Calculated properties

La<sub>3</sub>SnO<sub>2</sub> (I4/mmm) | SCAN | density of states within about 0.2 eV of the Fermi level 0.364 states/eV per atom
YTi4Mn5 (P4/mmm) | DFT-r2SCAN (remark: doubtful) | density of states within about 0.2 eV of the Fermi level 0.897 states/eV per atom | spin polarisation near the Fermi level -58.58 % | largest spin moment on one atom 2.995 μB
V<sub>5</sub>MnFe<sub>4</sub> (P4/mmm), +3% (001) biaxial strain, out-of-plane dimension fixed | DFT-r2SCAN (remark: doubtful) | density of states within about 0.2 eV of the Fermi level 0.590 states/eV per atom | spin polarisation near the Fermi level 34.46 % | largest spin moment on one atom 2.871 μB
VCrIr<sub>6</sub> (P4/mmm) | PBEsol+SOC | density of states within about 0.2 eV of the Fermi level 0.749 states/eV per atom | largest spin moment on one atom 1.530 μB | largest orbital moment on one atom, in size 0.027 μB
Pt<sub>7</sub>Co (Fm-3m), in the Ru<sub>7</sub>Co lattice | PBEsol+SOC | density of states within about 0.2 eV of the Fermi level 1.313 states/eV per atom | largest spin moment on one atom 1.821 μB | largest orbital moment on one atom, in size 0.032 μB
Ag<sub>2</sub>F<sub>3</sub> (R-3c), initial structure: R-3 | SCAN | density of states within about 0.2 eV of the Fermi level 0.422 states/eV per atom | energy relative to the R-3c structure 0.00 meV/atom
AgZrPd2 (P63/mmc) | optPBE-vdW | density of states within about 0.2 eV of the Fermi level 0.513 states/eV per atom | shear modulus (Hill average) 30.47 GPa | Young's modulus (Hill average) 84.93 GPa | elastic constant C11 184.6 GPa | elastic constant C12 119.8 GPa | elastic constant C13 96.70 GPa
Sc<sub>2</sub>NbB<sub>6</sub> (P6/mmm), [11-20]–[1-100] shear strain: +3.6% | SCAN+rVV10 | density of states within about 0.2 eV of the Fermi level 0.176 states/eV per atom | energy relative to the unstrained cell 10.23 meV/atom | shear stress 9.606 GPa